Simulation summary

trigonal Pt2Al3 [P-3m1, No. 164] (uniaxial strain ε = -1% along [11-20]) was studied in LAK, where its density of states within about 0.2 eV of the Fermi level equals 0.161 states/eV per atom. monoclinic Co2Ag3Al2 [C2/m, No. 12] (under biaxial strain of -2.4% in the (001) plane) was studied in r²SCAN, where its volume equals 14.1 Å³/atom. tetragonal Cr3FeCo4 [I4/mmm, No. 139] (under biaxial strain of +3% in the (001) plane) was studied in GGA-PBEsol (remark: doubtful), where its net magnetic moment equals 0.00 μB/atom. orthorhombic Al8P5Sb3 [Amm2, No. 38] was studied in HSE (remark: doubtful), where its mean electron effective mass equals 0.34 m_e. monoclinic ZnAlInS2Te2 [C2, No. 5] was studied in PET-MAD-S 1.6 (machine-learned potential), where its lowest optical phonon at the zone centre (negative if imaginary) equals 59.64 cm⁻¹. monoclinic CaTiGe2O7 [C2, No. 5] (under biaxial strain of -1% in the (001) plane) was studied in HSE06+BSE, where its binding energy of the lowest direct exciton equals 1.183 eV, its energy of the lowest bright exciton equals 4.002 eV and its refractive index at 589 nm with excitons equals 2.098. MoPt [Pmma] (-1.5% biaxial strain in the (001) plane) was studied in mBEEF, where its density of states within about 0.2 eV of the Fermi level equals 0.552 states/eV per atom, its mean Fermi velocity equals 4.535 10⁵ m/s, its energy relative to the unstrained cell equals 14.28 meV/atom and its mean in-plane stress, positive in tension equals -10.55 GPa. trigonal InGa7Se7S [P3m1, No. 156] was studied in PET-OMAD-S+D3(BJ) (machine-learned potential), where its bulk modulus equals 38 GPa. Sr2HfAsO6 [P21/c] was studied in GGA-PBEsol, where its reflectance at 589 nm equals 11.56 %, its refractive index at 589 nm equals 2.030, its extinction coefficient at 589 nm equals 0.019, its refractive index at 193 nm equals 2.685 and its extinction coefficient at 193 nm equals 1.260. PbPdSe2O6 [C2/c] was studied in r²SCAN, where its hole mass (harmonic mean over directions) equals 1.605 m_e. rhombohedral La5Y3Sb8 [R-3m, No. 166] (under biaxial strain of +0.75% in the (0001) plane) was studied in r²SCAN, where its energy relative to the unstrained cell equals 1.047 meV/atom and its mean in-plane stress, positive in tension equals 0.693 GPa. Within PET-OMat-S+D3(BJ) (machine-learned potential), tetragonal Ba2MgMoO6 [P4/mmm, No. 123] (P4/mmm ordered phase, 33% dissimilar pairs) is found to have a volume of 13.7 Å³/atom.